First-principles data

When PtSSe stacked AbC BaC on a ZrS<sub>2</sub> layer, its Se side down and S side up (Se-Pt-S) (atomic planes listed from the bottom, A/B/C for anions, layers strained to share one in-plane unit cell) is calculated with optB86b-vdW (remark: not checked against measurements; sensitive to the choice of valence shells), the total energy relative to the AbC AcB stacking is 18.35 meV per unit cell and the van der Waals gap (distance between facing atomic planes) is 3.065 angstrom.